Computed values

* CaRhIr2Ga4 in R-3m: r2SCAN electronic DOS at the Fermi energy 0.37 per eV per atom
* monoclinic Ag1 Au1 Zn2 in Cm: r2SCAN electronic DOS at the Fermi energy 0.23 per eV per atom
* orthorhombic Au2 La3 Sr1 in Pmc21: r2SCAN electronic DOS at the Fermi energy 1.09 per eV per atom
* tetragonal Au1 Ca2 Ge1 in P4/mmm: r2SCAN electronic DOS at the Fermi energy 0.37 per eV per atom
* hexagonal Ni1 Pd5 in P-62m: r2SCAN electronic DOS at the Fermi energy 0.98 per eV per atom
* cubic Laves phase HfFe2: r2SCAN electronic DOS at the Fermi energy 0.47 per eV per atom
* monoclinic Ba1 Ir2 P2 in C2/c: r2SCAN electronic DOS at the Fermi energy 0.26 per eV per atom
* tetragonal Al2 Ca1 Ir2 in P4/mbm: r2SCAN electronic DOS at the Fermi energy 0.27 per eV per atom
* cubic Cu1 Ir2 Si1 in Fm-3m: r2SCAN electronic DOS at the Fermi energy 0.28 per eV per atom
* tetragonal Pd2 Sb1 Sn1 Sr1 in P4/nmm: r2SCAN electronic DOS at the Fermi energy 0.46 per eV per atom
* orthorhombic Ag3 Ba1 Mg2 in Cmcm: r2SCAN electronic DOS at the Fermi energy 0.49 per eV per atom
* orthorhombic Ce2 Ge5 Pd3 in Ibam: r2SCAN electronic DOS at the Fermi energy 0.42 per eV per atom
* cubic Ru1 Sc1 Zn1 Zr1 in F-43m: r2SCAN electronic DOS at the Fermi energy 0.69 per eV per atom
* monoclinic K3 S6 Sc1 Zr2 in C2/m: r2SCAN electronic DOS at the Fermi energy 0.41 per eV per atom
* orthorhombic Ca1 Ga1 Ir1 in Imma: r2SCAN electronic DOS at the Fermi energy 0.43 per eV per atom
* NiAs-type scandium monotelluride: r²SCAN+rVV10 electronic DOS at the Fermi energy 0.68 per eV per atom
* trigonal Ca1 Sn2 Sr1 Zn2 in P-3m1: r2SCAN electronic DOS at the Fermi energy 0.10 per eV per atom
* rhombohedral Al1 Au4 Y1 Zn2 in R-3m: r2SCAN electronic DOS at the Fermi energy 0.31 per eV per atom
* monoclinic Cu1 Ir2 La4 in C2/m: r2SCAN electronic DOS at the Fermi energy 0.76 per eV per atom
* cubic Mn1 Mo1 Nb1 W1 in F-43m: r2SCAN electronic DOS at the Fermi energy 0.31 per eV per atom
* tetragonal C5 Y3 in P4/mmm: r2SCAN electronic DOS at the Fermi energy 0.19 per eV per atom
* hexagonal Co6 Sn6 Y1 in P6/mmm: r2SCAN electronic DOS at the Fermi energy 0.60 per eV per atom
* rhombohedral Cr3 O24 S6 Zn1 in R3: r²SCAN+U electronic DOS at the Fermi energy 0.20 per eV per atom
* rhombohedral Ag1 Ni1 S2 in R-3m: r2SCAN electronic DOS at the Fermi energy 0.51 per eV per atom